DFT results

F6 O1 S2 Si1 (space group P1) by r2SCAN+D4 → separation ΔE between the top valence band and the next lower band at the hole band edge 0.85 eV, closest approach in energy of the top valence band to the next lower band around the VBM 0.71 eV